Simulation summary

titanium(IV) oxide-B | r2SCAN meta-GGA (remark: doubtful) | orientationally averaged effective hole mass (harmonic average): 3.808 m₀ [expt.: TiO2 (anatase, I41/amd): hole mass 0.8 m_e (298 K)]
zinc silicon nitride (P3m1) | TPSS | orientationally averaged effective hole mass (harmonic average): 0.609 m₀
Al₆Se₅S, 2D form | GGA-PBE (remark: doubtful) | orientationally averaged effective hole mass (harmonic average): 2.890 m₀
wurtzite boron monophosphide, -0.5% biaxial strain in the (0001) plane | r2SCAN meta-GGA | orientationally averaged effective hole mass (harmonic average): 0.343 m₀ | E_strain: 0.968 meV atom⁻¹ | mean biaxial stress (tension positive): -2.482 GPa
ScBiAl₂O₆ (R3), +1.6% uniaxial strain along [1-100], other dimensions held | GGA-PBE (remark: doubtful) | orientationally averaged effective hole mass (harmonic average): 1.624 m₀
Ba₂TiMnO₆ (Fm-3m) | GGA-PBE (remark: not the ground state; doubtful) | orientationally averaged effective hole mass (harmonic average): 3.472 m₀
Sr₂HfZrO₆ (Fm-3m) | r2SCAN+rVV10 | orientationally averaged effective hole mass (harmonic average): 1.284 m₀
SnTi2SiO8 (Cmm2) | GGA-PBE | orientationally averaged effective hole mass (harmonic average): 1.865 m₀
wurtzite MgTe (P63mc), +3% uniaxial strain along [1-100] | r2SCAN+rVV10 | orientationally averaged effective hole mass (harmonic average): 0.498 m₀ | E_strain: 3.431 meV atom⁻¹ | uniaxial normal stress (compression negative): 1.127 GPa
Pb₂ZrSnO₆ (R3m) | GGA-PBE (remark: doubtful) | orientationally averaged effective hole mass (harmonic average): 1.001 m₀
Pb₂SnTiO₆ (P4mm) | r2SCAN+rVV10 | orientationally averaged effective hole mass (harmonic average): 0.613 m₀ | Voigt–Reuss–Hill shear modulus: 64.62 GPa | aggregate Young's modulus Y (VRH): 167.3 GPa | single-crystal elastic constant C11: 288.1 GPa | single-crystal elastic constant C12: 87.86 GPa
In₂SiGeO₇ (Cm) | AM05 (remark: doubtful) | orientationally averaged effective hole mass (harmonic average): 2.334 m₀